Calculated properties

Formula  Space group  System  Method  Result
NiSc$_{4}$N$_{3}$  Cmcm  -  r²SCAN  300 K resistivity of 8-nm-wide square nanowires from r2SCAN, corrected for spin-orbit interaction where applicable 26.4 μΩ-cm; Drude relaxation time at 300 K (r2SCAN, with any spin-orbit correction) 19.7 fs; Ziman resistivity ρ$_{e}$-ph at T = 77 K (r²SCAN plus SOC correction, if any) 3.23 μΩ-cm; ω$_{p}$ (r2SCAN + SOC correction, if any) 3.13 eV; d ln ρ$_{e}$-ph/dT at T = 300 K (r2SCAN, SOC-corrected where applicable) 0.408 % per K; ratio of the largest to the smallest principal resistivity 22.40
Mg$_{2}$AgIn  P4/mmm  spin-orbit: if heavy  r²SCAN  300 K resistivity of 8-nm-wide square nanowires from r2SCAN, corrected for spin-orbit interaction where applicable 13.8 μΩ-cm
ScTi$_{2}$Ge$_{2}$N$_{6}$  R-3m  spin-orbit: if heavy  r²SCAN  300 K resistivity of 8-nm-wide square nanowires from r2SCAN, corrected for spin-orbit interaction where applicable 55.8 μΩ-cm
Sc2Ga5O10  R-3m  spin-orbit: if heavy  r²SCAN  300 K resistivity of 8-nm-wide square nanowires from r2SCAN, corrected for spin-orbit interaction where applicable 63.8 μΩ-cm
Y$_{4}$SiSe$_{3}$  Pm-3m  spin-orbit: if heavy  r²SCAN  300 K resistivity of 8-nm-wide square nanowires from r2SCAN, corrected for spin-orbit interaction where applicable 40.8 μΩ-cm
Y5SeS4  I4/m  spin-orbit: if heavy  r²SCAN  300 K resistivity of 8-nm-wide square nanowires from r2SCAN, corrected for spin-orbit interaction where applicable 40.1 μΩ-cm
Sc5Si2S3  Pmmn  -  r²SCAN  300 K resistivity of 8-nm-wide square nanowires from r2SCAN, corrected for spin-orbit interaction where applicable 41.1 μΩ-cm; Drude relaxation time at 300 K (r2SCAN, with any spin-orbit correction) 6.9 fs; Ziman resistivity ρ$_{e}$-ph at T = 77 K (r²SCAN plus SOC correction, if any) 8.28 μΩ-cm; r2SCAN plasma frequency 3.69 eV; d ln ρ$_{e}$-ph/dT at T = 300 K (r2SCAN, SOC-corrected where applicable) 0.365 % per K; resistivity anisotropy ρ$_{max}$/ρ$_{min}$ (r2SCAN, with any spin-orbit correction) 4.09
In2Se  P-3m1  spin-orbit: if heavy  r²SCAN  300 K resistivity of 8-nm-wide square nanowires from r2SCAN, corrected for spin-orbit interaction where applicable 52.8 μΩ-cm
LiPdBe4  F-43m  spin-orbit: if heavy  r²SCAN  300 K resistivity of 8-nm-wide square nanowires from r2SCAN, corrected for spin-orbit interaction where applicable 25.1 μΩ-cm
LiYB4  Cmmm  spin-orbit: if heavy  r²SCAN  300 K resistivity of 8-nm-wide square nanowires from r2SCAN, corrected for spin-orbit interaction where applicable 30.5 μΩ-cm
Heusler Ni$_{2}$ZnGe  -  spin-orbit: if heavy  r²SCAN  300 K resistivity of 8-nm-wide square nanowires from r2SCAN, corrected for spin-orbit interaction where applicable 26.9 μΩ-cm
rock-salt scandium monosulphide  Fm-3m  -  r²SCAN  300 K resistivity of 8-nm-wide square nanowires from r2SCAN, corrected for spin-orbit interaction where applicable 38.2 μΩ-cm; Drude relaxation time at 300 K (r2SCAN, with any spin-orbit correction) 3.4 fs; Ziman resistivity ρ$_{e}$-ph at T = 77 K (r²SCAN plus SOC correction, if any) 5.37 μΩ-cm; ω$_{p}$ (r2SCAN + SOC correction, if any) 6.70 eV; phonon-limited temperature coefficient of resistivity α (300 K) 0.358 % per K; resistivity anisotropy ρ$_{max}$/ρ$_{min}$ (r2SCAN, with any spin-orbit correction) 1.00
Mg$_{2}$Cu$_{3}$Al$_{8}$Ge$_{2}$  I4/mmm  spin-orbit: if heavy  r²SCAN  300 K resistivity of 8-nm-wide square nanowires from r2SCAN, corrected for spin-orbit interaction where applicable 34.8 μΩ-cm
Nb$_{3}$TcSi$_{8}$  C222  spin-orbit: if heavy  r²SCAN  300 K resistivity of 8-nm-wide square nanowires from r2SCAN, corrected for spin-orbit interaction where applicable 166.8 μΩ-cm
Ca2Sc2N3  R-3m  spin-orbit: if heavy  r²SCAN  300 K resistivity of 8-nm-wide square nanowires from r2SCAN, corrected for spin-orbit interaction where applicable 27.6 μΩ-cm
Sc$_{2}$ZrN$_{3}$  I4/mmm  -  r²SCAN  300 K resistivity of 8-nm-wide square nanowires from r2SCAN, corrected for spin-orbit interaction where applicable 24.0 μΩ-cm; Drude relaxation time at 300 K (r2SCAN, with any spin-orbit correction) 13.8 fs; phonon contribution to the electrical resistivity at 77 K (Ziman formula) 0.48 μΩ-cm; ω$_{p}$ (r2SCAN + SOC correction, if any) 5.64 eV; d ln ρ$_{e}$-ph/dT at T = 300 K (r2SCAN, SOC-corrected where applicable) 0.502 % per K; resistivity anisotropy ρ$_{max}$/ρ$_{min}$ (r2SCAN, with any spin-orbit correction) 1.01